1. tetragonal W-Ru-Al compound WRu3Al2 (P4/mmm, No. 123): PBEsol (remark: without LO-TO splitting) highest Γ-point phonon frequency 357 1/cm
2. NbRuNiAl (F-43m): PET-OMat-S (machine-learned potential) (remark: without LO-TO splitting) highest Γ-point phonon frequency 284 1/cm